| compound | space group | system | method | result |
|---|---|---|---|---|
| NbSe2I2 | C2/m | - | r²SCAN+rVV10 | energy of formation -0.7 eV per atom |
| ScTe | Fm-3m | - | r2SCAN | energy of formation -1.3 eV per atom |
| YTiSbO6 | P312 | - | r2SCAN | energy of formation -2.8 eV per atom |
| Zr3Nb2Si3O | P63/mcm | - | Meep, on r²SCAN | contrast of the mask's dense lines 95.9 %; mask's difference in best focus between two pitches 5.2 nm |
| Ag2GaBTe4 | I-4 | (103) surface | r2SCAN | surface energy 0.4 J/m² |
| ZnTe2 | Pa-3 | - | r2SCAN | density 6.54 g/cm³; cohesive energy 2.23 eV/atom |
| Nb19Ge5 | Pmmm | - | r²SCAN, harmonic | lowest optical phonon at Γ (negative if imaginary) by r2SCAN 55 cm⁻¹; highest phonon at Γ without the LO shift by r2SCAN 262 cm⁻¹; lowest phonon among the waves that double the cell (negative if imaginary) by r2SCAN 28 cm⁻¹; most imaginary phonon (negative, or 0 if there is none) by r2SCAN 0 cm⁻¹; top of the phonon spectrum by r2SCAN 263 cm⁻¹; mean phonon frequency by r2SCAN 159 cm⁻¹ |
| Cu3Ge15O26 | Cm | - | r2SCAN | volume 10 Å³ per atom |
| La17Sc15O48 | P-1 | - | r2SCAN | shear modulus 79 GPa; Young's modulus 204 GPa |
| NbTe3Br | C2/c | - | r²SCAN+rVV10 | shear modulus 10 GPa; Young's modulus 25 GPa |
| CoGaGe | F-43m | (331) surface, no spin | r2SCAN | surface energy 1.3 J/m² |
| MgAl2SiN4 | I-42m | - | HSE06 | volume 10 Å³ per atom |